First-principles data

Formula, System, Method, Remark, E_seg relative to a substitutional site in bulk Mo (negative if bound) [eV]
Zn solute at the bcc Mo Σ5 (001) twist grain boundary, "substituting on the most compressed Mo site, one solute atom per 0.99 nm²", DFT (r2SCAN), this method missed its lab check, -0.39